Simulation summary

Q: What does DFT (r2SCAN) give for Y2RhIn (space group P4/mmm)?
A: The Im ε$_{inter}$ at ħω = 3 eV is 13 and the Im ε$_{inter}$ at ħω = 5 eV is 9.9.

Task: estimate the DFT (r2SCAN) result for tetragonal Sr-Ca-Mg compound Sr$_{3}$Ca$_{4}$Mg (space group No. 123).
Answer: Im ε$_{inter}$ at ħω = 3 eV 2.5 and Im ε$_{inter}$ at ħω = 5 eV 2.2

Q: What does r2SCAN+rVV10 give for Ac2IrTe (space group R-3m)?
A: The Im ε$_{inter}$ at ħω = 0.5 eV is 1.1, the Im ε$_{inter}$ at ħω = 0.75 eV is 2.5, the Im ε$_{inter}$ at ħω = 1 eV is 4.2, the Im ε$_{inter}$ at ħω = 1.25 eV is 4.1, the Im ε$_{inter}$ at ħω = 1.5 eV is 4.1 and the Im ε$_{inter}$ at ħω = 2 eV is 12.

Q: What does DFT (r2SCAN) give for Zr6RuGe2 (space group P-62m)?
A: The Im ε$_{inter}$ at ħω = 0.5 eV is 94, the Im ε$_{inter}$ at ħω = 0.75 eV is 59, the Im ε$_{inter}$ at ħω = 1 eV is 41, the Im ε$_{inter}$ at ħω = 1.25 eV is 28, the Im ε$_{inter}$ at ħω = 1.5 eV is 26 and the Im ε$_{inter}$ at ħω = 2 eV is 17.

Q: What does DFT (r2SCAN) give for SmCu4Ag (space group F-43m)?
A: The Im ε$_{inter}$ at ħω = 0.5 eV is 166, the Im ε$_{inter}$ at ħω = 0.75 eV is 53, the Im ε$_{inter}$ at ħω = 1 eV is 29, the Im ε$_{inter}$ at ħω = 1.25 eV is 10, the Im ε$_{inter}$ at ħω = 1.5 eV is 7.8 and the Im ε$_{inter}$ at ħω = 2 eV is 20.

Q: What does DFT (r2SCAN) give for orthorhombic Sr-Ga compound Sr$_{3}$Ga$_{11}$ (space group No. 71)?
A: The Im ε$_{inter}$ at ħω = 3 eV is 17 and the Im ε$_{inter}$ at ħω = 5 eV is 4.8.

Task: estimate the DFT (r2SCAN) result for orthorhombic Co$_{3}$As (cobalt arsenide) (space group No. 63).
Answer: Im ε$_{inter}$ at ħω = 0.5 eV 58, Im ε$_{inter}$ at ħω = 0.75 eV 54, Im ε$_{inter}$ at ħω = 1 eV 45, Im ε$_{inter}$ at ħω = 1.25 eV 37, Im ε$_{inter}$ at ħω = 1.5 eV 32 and Im ε$_{inter}$ at ħω = 2 eV 22

Q: What does r2SCAN+rVV10 give for Ba3La3MgSe8 (space group R-3m)?
A: The Im ε$_{inter}$ at ħω = 3 eV is 1.3 and the Im ε$_{inter}$ at ħω = 5 eV is 6.0.

Task: estimate the DFT (r2SCAN) result for ScPd5Ga2 (space group I4/mmm).
Answer: Im ε$_{inter}$ at ħω = 3 eV 17 and Im ε$_{inter}$ at ħω = 5 eV 7.1

Q: What does DFT (r2SCAN) give for hexagonal Ca-Ga-Al compound CaGa$_{4}$Al (space group No. 191)?
A: The Im ε$_{inter}$ at ħω = 3 eV is 11 and the Im ε$_{inter}$ at ħω = 5 eV is 5.0.

Q: What does DFT (r2SCAN) give for orthorhombic Sr-Mg-Pd compound Sr$_{2}$MgPd$_{2}$ (space group No. 43)?
A: The Im ε$_{inter}$ at ħω = 0.5 eV is 75, the Im ε$_{inter}$ at ħω = 0.75 eV is 52, the Im ε$_{inter}$ at ħω = 1 eV is 38, the Im ε$_{inter}$ at ħω = 1.25 eV is 24, the Im ε$_{inter}$ at ħω = 1.5 eV is 15 and the Im ε$_{inter}$ at ħω = 2 eV is 8.6.

Q: What does DFT (r2SCAN) give for hexagonal ZrIrSi (zirconium iridium silicide) (space group No. 189)?
A: The Im ε$_{inter}$ at ħω = 0.5 eV is 17, the Im ε$_{inter}$ at ħω = 0.75 eV is 36, the Im ε$_{inter}$ at ħω = 1 eV is 25, the Im ε$_{inter}$ at ħω = 1.25 eV is 20, the Im ε$_{inter}$ at ħω = 1.5 eV is 19 and the Im ε$_{inter}$ at ħω = 2 eV is 21.

Q: What does DFT (r2SCAN) give for Ti9W4Co (space group P63/mmc)?
A: The Im ε$_{inter}$ at ħω = 3 eV is 18 and the Im ε$_{inter}$ at ħω = 5 eV is 9.8.

Q: What does DFT (r2SCAN) give for hexagonal Nb-Ru-Ga compound NbRuGa (space group No. 189)?
A: The Im ε$_{inter}$ at ħω = 0.5 eV is 24, the Im ε$_{inter}$ at ħω = 0.75 eV is 19, the Im ε$_{inter}$ at ħω = 1 eV is 17, the Im ε$_{inter}$ at ħω = 1.25 eV is 22, the Im ε$_{inter}$ at ħω = 1.5 eV is 32 and the Im ε$_{inter}$ at ħω = 2 eV is 39.

Q: What does DFT (r2SCAN) give for HfAuSi (space group C2/m)?
A: The Im ε$_{inter}$ at ħω = 3 eV is 14 and the Im ε$_{inter}$ at ħω = 5 eV is 11.

Task: estimate the DFT (r2SCAN) result for monoclinic Ca-Ir-Zn-In compound CaIrZnIn (space group No. 12).
Answer: Im ε$_{inter}$ at ħω = 3 eV 11 and Im ε$_{inter}$ at ħω = 5 eV 4.9

Task: estimate the DFT (r2SCAN) result for CaCuZn6 (space group P4/mmm).
Answer: Im ε$_{inter}$ at ħω = 3 eV 4.0 and Im ε$_{inter}$ at ħω = 5 eV 3.6

Task: estimate the DFT (r2SCAN) result for hexagonal Y$_{3}$Mg$_{3}$RhCuGa (space group No. 174).
Answer: Im ε$_{inter}$ at ħω = 0.5 eV 87, Im ε$_{inter}$ at ħω = 0.75 eV 58, Im ε$_{inter}$ at ħω = 1 eV 29, Im ε$_{inter}$ at ħω = 1.25 eV 26, Im ε$_{inter}$ at ħω = 1.5 eV 25 and Im ε$_{inter}$ at ħω = 2 eV 22

Q: What does DFT (r2SCAN) give for tetragonal CaFeBN (space group No. 129)?
A: The Im ε$_{inter}$ at ħω = 0.5 eV is 69, the Im ε$_{inter}$ at ħω = 0.75 eV is 16, the Im ε$_{inter}$ at ħω = 1 eV is 7.7, the Im ε$_{inter}$ at ħω = 1.25 eV is 7.1, the Im ε$_{inter}$ at ħω = 1.5 eV is 5.8 and the Im ε$_{inter}$ at ħω = 2 eV is 7.6.

Q: What does DFT (r2SCAN) give for cubic Hf-Zr-Mo-Pt compound HfZrMoPt (space group No. 216)?
A: The Im ε$_{inter}$ at ħω = 0.5 eV is 66, the Im ε$_{inter}$ at ħω = 0.75 eV is 62, the Im ε$_{inter}$ at ħω = 1 eV is 46, the Im ε$_{inter}$ at ħω = 1.25 eV is 42, the Im ε$_{inter}$ at ħω = 1.5 eV is 38 and the Im ε$_{inter}$ at ħω = 2 eV is 24.

Q: What does DFT (r2SCAN) give for tetragonal MnPd$_{5}$P (manganese palladium phosphide) (space group No. 123)?
A: The Im ε$_{inter}$ at ħω = 3 eV is 13 and the Im ε$_{inter}$ at ħω = 5 eV is 5.8.

Task: estimate the DFT (r2SCAN) result for tetragonal Ba$_{2}$Pd$_{4}$GaAs$_{3}$ (barium palladium gallium arsenide) (space group No. 115).
Answer: Im ε$_{inter}$ at ħω = 3 eV 5.9 and Im ε$_{inter}$ at ħω = 5 eV 6.5

Task: estimate the DFT (r2SCAN) result for CaBi2O5 (space group Cmcm).
Answer: Im ε$_{inter}$ at ħω = 3 eV 1.8 and Im ε$_{inter}$ at ħω = 5 eV 2.8

Q: What does DFT (r2SCAN) give for hexagonal Ac-Ni-Cu compound AcNi$_{3}$Cu$_{2}$ (space group No. 191)?
A: The Im ε$_{inter}$ at ħω = 0.5 eV is 26, the Im ε$_{inter}$ at ħω = 0.75 eV is 48, the Im ε$_{inter}$ at ħω = 1 eV is 42, the Im ε$_{inter}$ at ħω = 1.25 eV is 35, the Im ε$_{inter}$ at ħω = 1.5 eV is 30 and the Im ε$_{inter}$ at ħω = 2 eV is 21.